hybrid DFT (HSE06) predicts that an As vacancy near the pseudomorphic Al0.25Ga0.75As/GaAs(001) interface (0.7 Å deep in GaAs, measured from interface 1, 4-fold coordinated by Ga) (remark: one site in one model; a metastable level; the defect moves or rebonds away from this site; not converged with the cell's size; this method missed its lab check) has an E_t − E_v (-2/-3), Al0.25Ga0.75As of 0.87 eV and a depth of the (-2/-3) level below the Al0.25Ga0.75As conduction band minimum of 0.71 eV.
r2SCAN+rVV10 gives polar orthorhombic (Pca21) Hf0.5Zr0.5O2 with Al on 6.25% of the cation sites and compensating vacancies on 1.56% of the O sites ((001) epitaxial film, biaxial strain of +1%, alloy modelled by one Hf15Zr15Al2O63 SQS, spatially uniform switching by oxygen transit through the metal planes, via Pbcm) a mean displacement of the anion sublattice relative to the cation sublattice of 0.777 angstrom and a path-averaged effective charge of an anion of -2.04 e.
HSE06 (partly with r2SCAN force constants) + T-matrix and Boltzmann transport predicts that interstitial Na in beta-Si3N4 (P63/m) (charge +1, no free-carrier scattering, 1e20 defects/cm³) (remark: the same calculation in r2SCAN missed its lab check on dopants that give free carriers; the defect's scattering is probably a little low; this method makes the pure crystal's conductivity far too high; rough, as an atom is too loosely held to be harmonic) has a mean defect-induced phonon scattering rate at 2 THz of 0.86 ns⁻¹, a mean defect-induced phonon scattering rate at 3 THz of 13 ns⁻¹, a mean defect-induced phonon scattering rate at 4 THz of 8.9 ns⁻¹, a mean defect-induced phonon scattering rate at 6 THz of 28 ns⁻¹, a mean defect-induced phonon scattering rate at 8 THz of 81 ns⁻¹ and a mean defect-induced phonon scattering rate at 12 THz of 35 ns⁻¹.
DFT (r2SCAN) predicts that an O atom (bonded to 3 Ga; 2.69 Å from the defect) at an O vacancy holding one H (charge +1; as H on metal; the missing O was bonded to 4 Ga; nearest metals Ga at 1.9 Å, Ga at 2.2 Å, Ga at 2.3 Å, Ga at 2.5 Å and Ga at 3.3 Å) in amorphous In-Ga oxide (In:Ga = 1:5) (remark: such values missed their lab check; a learned potential made the glass) has a C_Q (e²qQ/h) of ¹⁷O of 6.30 MHz and a η (EFG) of 0.42.